Compound, Space group, Case, Theory, Remark, Result
Zr2TiSi3O12, P2, -, GGA-PBEsol, -, ΔH_f -3.0 eV per atom
InGaN2, P3m1, "(11-20) surface, 10.1 Å film", GGA-PBE, doubtful: it includes the strain energy of another functional's geometry, E_surf 1.2 J m-2